compound  space group  system  functional  remark  result
Ta4N3  I4/mmm, No. 139  V_N–C complex, most stable of the nonequivalent N vacancy sites  PBEsol on rescaled r2SCAN geometries  not checked against measurements  log₁₀ c_v for 50% C trapping at 100 °C (c_v in vacancies per host atom) -8.8; log₁₀ c_v for 50% C trapping at 400 °C (c_v in vacancies per host atom) -5.2; log₁₀ c_v for 50% C trapping at 800 °C (c_v in vacancies per host atom) -3.6
aqueous acid attack by H3O⁺ on cluster-modeled SiO2 (Si(OSiH3)F2-OSiH3) with hydrolytic Si-O bond rupture  -  microsolvated with 1 extra H2O, 1 mol·L⁻¹ etchant, associative (via adduct)  ωB97M-V/SMD//B3LYP-D4  this method missed its lab check; the change with temperature is unreliable; with so few waters the barrier may be far off  free energy of activation ΔG_act (80 °C, max. rise from reactants or any prior minimum) 115.2 kJ mol⁻¹; log₁₀(k_TST/s⁻¹) per bond (80 °C, [etchant] = 1 M) -4.2; free energy of activation ΔG_act (160 °C, max. rise from reactants or any prior minimum) 129.2 kJ mol⁻¹; log₁₀(k_TST/s⁻¹) per bond (160 °C, [etchant] = 1 M) -2.6
SiMe3(OH) adsorbed on bare NiAl(110)  -  associative (non-dissociative) adsorption at 1.08 nm⁻²  r2SCAN+rVV10  -  distortion energy of the adsorbate, E_dist,ads 0.11 eV
substitutional F on the O site in amorphous In-Ga-O (In:Ga = 1:1)  -  at the oxygen site bound to gallium at 1.98 and 2.04 Å and to indium at 2.16 and 2.54 Å prior to defect formation  HSE06 (relaxed in HSE06)  a learned potential made the glass; not checked against measurements; one site in one model  Fermi level, counted upwards from the conduction band minimum, at which the ion takes two electrons and parts into a neutral O vacancy and a distant ion (charge +1) 0.82 eV
aqueous oxidation of the Si-H bond of Si(SiH3)(OH)2-H (a cluster model of silicon) by peracetic acid with HF  -  +3 explicit H2O, [preassociated etchant] = 1 M, stepwise oxidation  ωB97M-V/C-PCM//B3LYP-D4  this method missed its lab check  G(reactant complex) − G(separated reactants) at 25 °C 13.8 kJ mol⁻¹; G_rel of the 1st TS (Si–O formation with 3-fold H transfer, 25 °C, separated reactants as reference) 62.4 kJ mol⁻¹; Gibbs free energy change for forming the intermediate adduct from the separated reactants at 25 °C 44.5 kJ mol⁻¹; ΔG(TS2) relative to separated reactants at 25 °C, H–O forms, Si–H breaks, O–O breaks and 4 H transfers 108.9 kJ mol⁻¹; relative Gibbs energy of the post-reaction complex (25 °C, separated reactants as zero) -461.3 kJ mol⁻¹
amorphous InGaZnO4 of low density (5.24 g/cm³)  -  nearest metal to an H on metal at an O vacancy holding two H (charge 0)  LAK on r2SCAN geometries  such values missed their lab check; a learned potential made the glass; some sites include a lasting rearrangement of the glass  mean abs(C_Q) of ⁷¹Ga for 9 sites with Ga as that atom 17.1 MHz; lowest gallium-71 quadrupolar coupling magnitude C_Q across 9 sites where the atom is gallium 12.3 MHz; absolute ⁷¹Ga C_Q (highest of 9 sites where that metal is Ga) 26.5 MHz; 1σ width of the distribution of ⁷¹Ga quadrupolar coupling magnitudes C_Q over 9 sites where that atom is gallium 5.1 MHz
MoCl4(g) + 3 SiH3CH3(g) → MoSi2(s) + SiCl4(g) + 3 H2(g) + 3 CH4(g)  -  -  ωB97M-V with measured sublimation enthalpies and rev-vdW-DF2's formation energy of the solid  this method missed its lab check  heat of reaction at 298 K (ΔH) -6.04 eV
CdSe  F-43m, No. 216  under uniaxial tension along [100], all other stress components relaxed  PBEsol  past the first instability in r2SCAN  tensile stress (true) at 42.5% extension 16.9 GPa; tensile stress (true) at 45% extension 16.6 GPa; tensile stress (true) at 47.5% extension 15.7 GPa
H-terminated Ge(111) (one H per surface Ge atom)  -  etch step (*Ge)SiF3 + HF(g) → *GeH + SiF4(g) (HF breaking the last Si-Ge back bond), 1.25 nm² surface cell  HSE06-D3(BJ)//r2SCAN+rVV10  r2SCAN+rVV10 missed its lab check on barriers  E_act (adsorbed reactants → TS) 1.59 eV; E_TS (relative to separated reactants) 1.38 eV; reverse barrier from the adsorbed products 2.48 eV
amorphous In-Zn oxide (In:Zn = 1:5)  -  O atom (bonded to 1 In and 3 Zn; 3.24 Å from the defect) at interstitial H (charge +1; as a hydroxyl; nearest metals Zn at 2.3 Å, Zn at 2.4 Å, Zn at 2.5 Å, Zn at 2.5 Å and Zn at 2.8 Å)  LAK on r2SCAN geometries  such values missed their lab check; a learned potential made the glass  electric quadrupole coupling constant C_Q of the O-17 nucleus -2.63 MHz
N(CH3)2-precovered Mo(321) (3.6 N(CH3)2 per nm²) with adsorbed CH3  -  surface cell area 1.11 nm²  rev-vdW-DF2  this method missed its lab check on clean surfaces  ΔE_ads (negative for stable adsorption) -2.32 eV; weakening of adsorption relative to the clean surface (positive if weaker) 0.50 eV
Bi_5 supported on the 0.5 ML (2×1) phase of O chemisorbed in the threefold hollows of W(110)  -  minimum-energy configuration found, non-reacted with the surface  RPBE  the same calculation in r2SCAN+rVV10 missed its lab check; a larger cell may hold a lower, longer shape; a cluster changed between flat and heaped in this method; the flat form isn't level  E_detach (one atom to an isolated adatom) -0.09 eV
bare monoclinic HfO2(-111)  -  surface O atom (bonded to 3 Hf, and to Ga of the adsorbate; 0.3 Å below the adsorbate-free surface's top heavy atom) beside the adsorbed product of the step GaEt3 → GaEt2* + Et*, coverage 0.76 per nm²  HSE06 ΔSCF on r2SCAN+rVV10 geometries  its lab check passed, but had no case like this; the product may have lower forms  O 1s core ionization energy (relative to the vacuum level of the surface with no adsorbate, calibrated using one experimental peak) 535.48 eV; oxygen 1s core-electron binding energy shift (ΔCEBE) from the same level in the substrate 0.00 eV
F-43m GaP host with carbon incorporated at 1.56% of the phosphorus lattice positions (3.9×10²⁰ cm⁻³)  -  neutral dopants arranged periodically, cell fixed to the undoped r2SCAN cell  r²SCAN  not checked against measurements  change in the hole Fermi energy due to spin-orbit coupling (measured down from the valence band edge, rigid-band undoped host, same hole count) 0.026 eV
CH2OH on acac-precovered Ru(10-15) (1.8 acac/nm²)  -  1.69 nm² cell, acac: acetylacetonate  rev-vdW-DF2  -  shortest adsorbate-to-substrate C–Ru bond distance 2.09 Å; shortest adsorbate-to-substrate O–Ru bond distance 2.14 Å; r(C–H) within the adsorbate 1.10 Å; r(C–O) within the adsorbate 1.45 Å; r(O–H) within the adsorbate 1.03 Å
the reaction 9/13 ZrAl3(s) + Al(CH3)3(g) → 10/13 Al4C3(s) + 9/13 ZrC(s) + 9/2 H2(g)  -  -  rev-vdW-DF2  this method missed its lab check, putting depositions too far uphill  electronic reaction energy ΔE_r 0.05 eV; Δ_rG at 200 °C, p_i = 1 bar for every gas -2.14 eV; Δ_rG at 300 °C, p_i = 1 bar for every gas -2.42 eV; Δ_rG at 400 °C, p_i = 1 bar for every gas -2.72 eV